Simulation summary

| Formula | Space group | Case | Theory | Result |
|---|---|---|---|---|
| Cu2SiSe3 | Cc | - | PET-OMat-S (machine-learned potential) | atomic volume 21.3 Å³/atom |
| CdAl<sub>2</sub>O<sub>4</sub> | No. 11 | +2% (001) biaxial strain | HSE06+BSE | binding energy E<sub>b</sub> of the lowest-energy direct exciton 0.520 eV; first bright exciton energy E<sub>X</sub> 3.809 eV; n at 589 nm including e–h interaction 1.903 |
| K2Al2O2TeS | Pmm2 | - | PBEsol | heat of formation -1.49 eV per atom |
| Ir3Fe3Cu2 | Cmmm | -3.6% biaxial strain in the (001) plane | OFR2 | DOS near E<sub>F</sub> (about ±0.2 eV) 0.876 states/eV per atom; spin polarisation near the Fermi level 3.22 %; maximum site-projected spin moment 2.645 Bohr magnetons |
| HfRhAgSn | No. 216 | - | HSE06 | heat of formation -0.51 eV per atom |
| CuPdTi<sub>2</sub> | No. 6 | - | PBEsol | DOS near E<sub>F</sub> (about ±0.2 eV) 1.058 states/eV per atom; mean Fermi velocity ⟨v<sub>F</sub>⟩ 2.513 10⁵ m/s |
| HgSnBi<sub>2</sub> | No. 221 | - | r2SCAN | DOS near E<sub>F</sub> (about ±0.4 eV) 0.508 states/eV per atom; energy relative to the Fm-3m ordering -5.155 meV/atom |
| GeF<sub>4</sub> | No. 217 | under 3 GPa pressure | HSE06+D3 | computed VBM–CBM gap 7.84 eV |
| RuFe<sub>2</sub>ZnC | No. 123 | ε_[001] = +1.2%, uniaxial | PBEsol | unit-cell parameter a 3.756 Å; lattice parameter c 4.014 Å; theoretical density 8.509 g/cm^3; mean nearest-neighbour distance 2.059 Å; shortest bond length from C to its first coordination sphere 1.878 Å; longest C bond length in the first coordination shell 2.007 Å |
| Pt<sub>6</sub>ZnSb | No. 123 | biaxially strained by +2.4% in the (001) plane, cell otherwise fixed | TM | computed VBM–CBM gap 0.00 eV |
| Co<sub>7</sub>Ag | No. 225 | same cell size and shape as Rh<sub>7</sub>Ag | r2SCAN+rVV10 | DOS near E<sub>F</sub> (about ±0.2 eV) 0.999 states/eV per atom; spin polarisation near the Fermi level -70.02 %; maximum site-projected spin moment 2.094 Bohr magnetons |
| Y<sub>2</sub>CI<sub>2</sub> | No. 164 | - | RPA@r2SCAN | heat of formation -1.40 eV per atom |
| BaSrHf2O6 | R3m | - | PBEsol | atomic volume 14.1 Å³/atom |
| In<sub>5</sub>AuAlN<sub>7</sub> | No. 160 | - | vdW-DF2 | DOS near E<sub>F</sub> (about ±0.4 eV) 0.215 states/eV per atom |
| Zn<sub>2</sub>MoO<sub>4</sub> | No. 15 | - | MACE-MPA-0 (machine-learned potential) | minimum optical phonon frequency ω<sub>min</sub> at the Γ point (imaginary modes negative) 12.58 cm-1 |
| monoclinic BaBiO<sub>3</sub> | No. 12 | ε_[001] = +3%, uniaxial | r2SCAN | strain energy per atom 7.007 meV/atom; uniaxial normal stress (compression negative) 4.708 GPa |